DFT results

The reaction [C2H3O2]* + Hf(OiPr)4 → OiPr* + [C2H3O2]Hf(OiPr)3 (Hf(OiPr)4 = tetraisopropoxohafnium) at a full inhibitor layer of acetic acid (bound by AcOH + OH* → C2H3O2* + H2O; 3.4 per nm²) on amorphous SiO2 with 4.1 OH/nm² (surface cell area 1.45 nm², p = 10 Pa) was studied in transition-state theory on optB88-vdW//r²SCAN+rVV10 (remark: not checked against measurements; an unconfirmed saddle; one patch of a glass that a learned potential made; the slab has a lower form; with estimated vibrations), where its log10 of the rate constant of the reaction from the adsorbed state in s⁻¹ (250 °C) equals 5.2.
Within transition-state theory on HSE06-D3(BJ)//r²SCAN+rVV10, the reaction SiMe2(nOct)(NMe2) → SiMe2(nOct)* + NMe2* (SiMe2(nOct)(NMe2) = (dimethylamino)dimethyl(octyl)silane) on amorphous Al2O3 with 7.2 OH/nm² (surface cell area 2.22 nm², p = 10 Pa) (remark: r2SCAN+rVV10 missed its lab check on sticking probabilities; a lower path may exist; crowded by its periodic images; one patch of a glass that a learned potential made; the slab has a lower form; with estimated vibrations) is found to have a log10 of the rate constant of the reaction from the adsorbed state in s⁻¹ (250 °C) of -7.9.
The reaction Ru(tmm)(CO)3 → Ru(tmm)(CO)2* + CO (Ru(tmm)(CO)3 = tricarbonyl(trimethylenemethane)ruthenium) at a full inhibitor layer of acetic acid (bound by AcOH + OH* → C2H3O2* + H2O; 6.7 per nm²), less one molecule per cell, on amorphous HfO2 with 6.7 OH/nm² (surface cell area 1.19 nm², p = 10 Pa) was studied in transition-state theory on rev-vdW-DF2//r²SCAN+rVV10 (remark: not checked against measurements; a surface atom is drawn up, over an unknown barrier; from a constrained structure, not a true saddle; one patch of a glass that a learned potential made; with estimated vibrations), where its log10 of the rate constant of the reaction from the adsorbed state in s⁻¹ (250 °C) equals -32.1.
Within transition-state theory on rev-vdW-DF2//r²SCAN+rVV10, the reaction N-H* + WOCl4 → N-WCl4(OH)* on a-Si3N4 with an areal density of 4.3 per nm² for NH2 and 4.3 per nm² for NH (surface cell area 1.16 nm², p = 10 Pa) (remark: this method missed its lab check on sticking probabilities; includes a surface proton's move; its edge-sharing tetrahedra may be unusually reactive; one patch of a glass that a learned potential made; other bonds change too; the slab has a lower form) is found to have a log10 of the rate constant of the reaction from the adsorbed state in s⁻¹ (250 °C) of 0.9.